{"formula": "intermetallic YPd5Al2", "sg": "Fmmm", "case": "Ga-for-Al substitution, sublattice concentration 1/8", "xc": "DFT-HSE06", "substitution energy E_sub [eV]": 0.61}
{"formula": "LuRh2 Laves phase", "case": "Ru-for-Rh substitution, sublattice concentration 1/16", "xc": "DFT-PBEsol", "substitution energy E_sub [eV]": 0.67}
{"formula": "Co2Sn13", "sg": "P-1", "case": "Pb substituting for Sn (site 1 of 7), 1 in 26", "xc": "DFT-PBEsol", "substitution energy E_sub [eV]": 0.35}
{"formula": "intermetallic TaCo2Al", "sg": "Fm-3m", "case": "In-for-Ta substitution, sublattice concentration 1/8", "xc": "PET-OMat-S (machine-learned potential)", "substitution energy E_sub [eV]": 0.95}
{"formula": "CaV2O5 (calcium vanadium oxide)", "sg": "P21/m", "case": "Se-for-O substitution (next to 3 V), sublattice concentration 1/20", "xc": "MS-B86bl", "remark": "doubtful: it includes the strain energy of another functional's geometry", "substitution energy E_sub [eV]": 4.53}
{"formula": "MoNi3", "sg": "P63/mmc", "case": "Re substituting for Mo, 1 in 6", "xc": "AM05", "remark": "doubtful: it includes the strain energy of another functional's geometry", "substitution energy E_sub [eV]": 0.51}
{"formula": "intermetallic Mg4YCu", "sg": "Cmmm", "case": "Pb-for-Mg substitution (site 2 of 6), sublattice concentration 1/32", "xc": "DFT-PBEsol", "substitution energy E_sub [eV]": -0.61}
{"formula": "MoSi7C8", "sg": "I-4m2", "case": "B-for-Si substitution (site 1 of 2), sublattice concentration 1/14", "xc": "DFT-r2SCAN", "substitution energy E_sub [eV]": 1.01}
{"formula": "EuFe4P12", "sg": "Im-3", "case": "Co substituting for Fe, 1 in 8", "xc": "DFT-PBEsol", "substitution energy E_sub [eV]": -0.53}
{"formula": "cadmium metagermanate perovskite", "sg": "Pnma", "case": "Si-for-Ge substitution, sublattice concentration 1/8", "xc": "DFT-HSE06", "substitution energy E_sub [eV]": -2.60}
{"formula": "Nb2MoVS8", "sg": "P-6m2", "case": "Br substituting for S (site 2 of 4), 1 in 24", "xc": "vdW-DF-cx", "remark": "doubtful: it includes the strain energy of another functional's geometry", "substitution energy E_sub [eV]": 0.90}
{"formula": "Al6P2AsSb3", "sg": "P3m1", "case": "Se-for-Sb substitution (site 1 of 3), sublattice concentration 1/12", "xc": "rSCAN", "remark": "doubtful: it includes the strain energy of another functional's geometry", "substitution energy E_sub [eV]": -0.50}
{"formula": "ErMn2Si2 (erbium manganese silicide)", "sg": "I4/mmm", "case": "Hf-for-Er substitution, sublattice concentration 1/5", "xc": "PET-OMat-S (machine-learned potential)", "substitution energy E_sub [eV]": 0.40}
{"formula": "intermetallic TiV7", "sg": "R-3m", "case": "Mo-for-Ti substitution, sublattice concentration 1/4", "xc": "SOGGA", "remark": "doubtful: it includes the strain energy of another functional's geometry", "substitution energy E_sub [eV]": -0.65}
{"formula": "RuNi3Si8 (ruthenium nickel silicide)", "sg": "Fmmm", "case": "In-for-Si substitution, sublattice concentration 1/16", "xc": "optB88-vdW", "remark": "doubtful: it includes the strain energy of another functional's geometry", "substitution energy E_sub [eV]": 1.15}
{"formula": "Ba2PtCuSb2 (barium platinum copper antimonide)", "sg": "P-6m2", "case": "Sn-for-Sb substitution (next to 3 Pt), sublattice concentration 1/8", "xc": "DFT-PBEsol", "substitution energy E_sub [eV]": 0.69}
{"formula": "D024 TiPd3", "case": "Fe-for-Ti substitution (site 2 of 2), sublattice concentration 1/12", "xc": "DFT-r2SCAN", "substitution energy E_sub [eV]": 1.69}
{"formula": "intermetallic Cu5In", "sg": "P-62m", "case": "Pb-for-In substitution, sublattice concentration 1/6", "xc": "r²SCAN+SOC", "remark": "doubtful: it includes the strain energy of another functional's geometry", "substitution energy E_sub [eV]": 1.11}
{"formula": "eta-Fe5Si3", "case": "vanadium-for-Fe substitution (8-fold site), sublattice concentration 1/20", "xc": "MACE-MPA-0 (machine-learned potential)", "substitution energy E_sub [eV]": 0.22}
{"formula": "SrScSb (strontium scandium antimonide)", "sg": "I4/mmm", "case": "Hf-for-Sc substitution, sublattice concentration 1/10", "xc": "r²SCAN+rVV10", "remark": "doubtful: it includes the strain energy of another functional's geometry", "substitution energy E_sub [eV]": 0.90}
{"formula": "Co3Ni5Ge8 (cobalt nickel germanide)", "sg": "Pm", "case": "Sb-for-Ge substitution (site 2 of 8), sublattice concentration 1/16", "xc": "DFT-PBEsol", "substitution energy E_sub [eV]": 0.41}
{"formula": "beta-CuCNS", "sg": "P63mc", "case": "Se-for-N substitution, sublattice concentration 1/8", "xc": "MACE-MPA-0 (machine-learned potential)", "substitution energy E_sub [eV]": 1.96}
{"formula": "BaCu6SeTe6", "sg": "P2", "case": "Bi-for-Te substitution (site 2 of 4), sublattice concentration 1/12", "xc": "DFT-HSE06", "remark": "doubtful: it includes the strain energy of another functional's geometry", "substitution energy E_sub [eV]": 1.25}
{"formula": "Ti5Al2C2N", "sg": "R-3m", "case": "Nb substituting for Ti (next to 3 C), 1 in 20", "xc": "DFT-r2SCAN", "substitution energy E_sub [eV]": 0.37}